P_Ni at the NiAl(110)/α-quartz SiO2(0001) coincidence interface with O-terminated SiO2, one solute atom per 1.74 nm², matched at 15:8 surface cells, rotated by 30°, SiO2 strained by 2.9% and 0.8% by r2SCAN meta-GGA (remark: not checked against measurements; an idealized interface, with no sites tried inside the SiO2; the partner has distorted; the fracture surfaces are metastable; the conductor would break within itself first; the bare oxygen-rich face may have a lower form) -> free-surface segregation energy from a substitutional site in bulk NiAl (negative if bound), solute on the NiAl fracture surface -4.04 eV
S substituting for Al at the metastable form of the coincidence interface of NiAl(110) with N-terminated wurtzite AlN(000-1), one solute atom per 0.93 nm², matched at 8:11 surface cells, rotated by 12.4°, AlN strained by 3.7% and -2.7% by r2SCAN meta-GGA (remark: not checked against measurements; an idealized interface, with no sites tried inside the AlN; the clean interface may be only metastable; the conductor would break within itself first; the fracture surfaces are metastable) -> free-surface segregation energy from a substitutional site in bulk NiAl (negative if bound), solute on the NiAl fracture surface -3.56 eV
Si substituting for Ni at the coincidence interface of NiAl(110) with bcc Ta(110), one solute atom per 0.70 nm², matched at 2:3 surface cells, rotated by 0°, Ta strained by 0.1% and 0.1% by r2SCAN meta-GGA (remark: not checked against measurements; an idealized interface, with no sites tried inside the Ta; a lower, rearranged form isn't counted; the conductor would break within itself first) -> free-surface segregation energy from a substitutional site in bulk NiAl (negative if bound), solute on the NiAl fracture surface -1.37 eV
Cl on the Al site at the coincidence interface between NiAl(110) and Ta-terminated TaN(0001) in the WC structure, one solute atom per 1.51 nm², matched at 13:20 surface cells, rotated by 16.1°, TaN strained by 1.5% and -0.6% by r2SCAN meta-GGA (remark: not checked against measurements; an idealized interface, with no sites tried inside the TaN; the host has moments that may be an artifact; the conductor would break within itself first) -> free-surface segregation energy from a substitutional site in bulk NiAl (negative if bound), solute on the NiAl fracture surface -4.08 eV
Cl replacing Al at the coincidence interface between NiAl(110) and Ru(0001), one solute atom per 0.93 nm², matched at 8:15 surface cells, rotated by 30°, Ru strained by -0.2% and -2.2% by r2SCAN meta-GGA (remark: not checked against measurements; an idealized interface, with no sites tried inside the Ru; the conductor would break within itself first) -> free-surface segregation energy from a substitutional site in bulk NiAl (negative if bound), solute on the NiAl fracture surface -4.11 eV
Si substituting for Al at the coincidence interface of NiAl(110) with Si-terminated 3C-SiC(111), one solute atom per 1.16 nm², matched at 10:14 surface cells, rotated by 10.9°, SiC strained by 1.4% and -0.6% by r2SCAN meta-GGA (remark: not checked against measurements; an idealized interface, with no sites tried inside the SiC) -> free-surface segregation energy from a substitutional site in bulk NiAl (negative if bound), solute on the NiAl fracture surface -0.30 eV
Cl substituting for Ni at the coincidence interface of NiAl(110) with two sheets of graphene, one solute atom per 1.04 nm², matched at 9:20 surface cells, rotated by 30°, graphene strained by 0.8% and -1.2% by r2SCAN+rVV10 (remark: not checked against measurements; an idealized interface, with no sites tried inside the graphene) -> free-surface segregation energy from a substitutional site in bulk NiAl (negative if bound), solute on the NiAl fracture surface -4.92 eV